crystal, case, method, remark, result
the reaction Ti(N(CH3)2)2Cl2* → Ti(N(CH3)2)Cl2* + N(CH3)2* on Al-terminated γ-TiAl(110) precovered with 5.8 C2H5 per nm², 1.37 nm² cell, harmonic transition-state theory on rev-vdW-DF2, "this method missed its lab check on clean surfaces' barriers; the surface itself rearranges; the layer rearranges into a higher form than its reference, and a lower one may exist; may include a further rebuilding of the surface; only an estimate, as no saddle converged; may be too fast, as any rise to the separated fragments isn't counted", "log10 kf(200 °C) in s⁻¹ -23.4; log10 kf(300 °C) in s⁻¹ -17.5; log10 kf(400 °C) in s⁻¹ -13.2; base-10 logarithm of the reaction probability per incident gas molecule at 300 °C, if not blocked by the layer -30.5"
reaction Ti(CH3)Cp2* → Ti(CH3)(Cp)* + (Cp)* on Si/Ti-terminated C54-TiSi2(131) (axes a < b < c), -, harmonic transition-state theory on RPBE//rev-vdW-DF2, "an adsorbate's ring lies on the surface, and has nearly left its metal", log10 kf(200 °C) in s⁻¹ 12.0; log10 kf(300 °C) in s⁻¹ 12.2; log10 kf(400 °C) in s⁻¹ 12.3
the reaction Ru(acac)2(CO)2* → Ru(acac)(CO)2* + acac* on Al-terminated RuAl(100) precovered with 22.3 Ru per nm², "1.61 nm² cell, acac: acetylacetonate", harmonic transition-state theory on optB88-vdW//rev-vdW-DF2, "the same calculation in rev-vdW-DF2 missed its lab check on clean surfaces' barriers; the program warned about an electronic state; the search may have missed a lower arrangement of the layer; DFT didn't follow the whole path; may be too fast, as any rise to the separated fragments isn't counted", log10 kf(200 °C) in s⁻¹ 7.3; log10 kf(300 °C) in s⁻¹ 8.2; log10 kf(400 °C) in s⁻¹ 8.9; log10 of the reaction probability per incident gas molecule at 300 °C 0.0
reaction NiCp(NO)* → Ni(Cp)* + NO* on Si-terminated NiSi2(111) precovered with 5.2 I per nm², surface cell area 1.15 nm², harmonic transition-state theory on RPBE//rev-vdW-DF2, "an adsorbed state may be short-lived; may be too fast, as any rise to the separated fragments isn't counted; the reactant is unbound in this method, so this means little", log10 kf(200 °C) in s⁻¹ 9.0; log10 kf(300 °C) in s⁻¹ 9.8; log10 kf(400 °C) in s⁻¹ 10.4
dissociation of adsorbed Al(CH3)2Cp into adsorbed Al(CH3)Cp and adsorbed CH3 on Al/Rh-terminated RhAl(110), -, harmonic transition-state theory on rev-vdW-DF2, "this method missed its lab check on barriers; an adsorbate's ring lies on the surface, and has nearly left its metal", "log10 kf(200 °C) in s⁻¹ 11.6; log10 kf(300 °C) in s⁻¹ 11.8; log10 kf(400 °C) in s⁻¹ 12.0; log10 of the reverse rate constant in s⁻¹ at 300 °C, per site at unit coverages 9.5"
reaction Ru(C2H5)Cp(CO)2* → RuCp(CO)2* + C2H5* on Ru(0001) precovered with 7.5 NH per nm², surface cell area 1.59 nm², harmonic transition-state theory on RPBE//rev-vdW-DF2, "the layer has a lower arrangement that the search missed; may be too fast, as any rise to the separated fragments isn't counted; the reactant is unbound in this method, so this means little", log10 kf(200 °C) in s⁻¹ -0.2; log10 kf(300 °C) in s⁻¹ 2.1; log10 kf(400 °C) in s⁻¹ 3.8
"loss of one H atom from adsorbed CH3CH(CH2)OH to the W(110) surface, leaving CH3C(CH2)OH* and H*", -, harmonic transition-state theory on RPBE//rev-vdW-DF2, -, "log10 kf(200 °C) in s⁻¹ 9.3; log10 kf(300 °C) in s⁻¹ 9.8; log10 kf(400 °C) in s⁻¹ 10.2; log10 of the reverse rate constant in s⁻¹ at 300 °C, per site at unit coverages 4.8"
"loss of one H atom from adsorbed SiH(CH3)3 to the Mo(110) surface, leaving Si(CH3)3* and H*, at a N(CH3)2 precoverage of 4.5 per nm²", surface cell area 1.12 nm², harmonic transition-state theory on optB88-vdW//rev-vdW-DF2, "the same calculation in rev-vdW-DF2 missed its lab check on clean surfaces' barriers; the layer rearranges into a higher form than its reference, and a lower one may exist; may be too fast, as any rise to the separated fragments isn't counted", "log10 kf(200 °C) in s⁻¹ -4.1; log10 kf(300 °C) in s⁻¹ -1.6; log10 kf(400 °C) in s⁻¹ 0.2; base-10 logarithm of the reaction probability per incident gas molecule at 300 °C, if not blocked by the layer -13.3"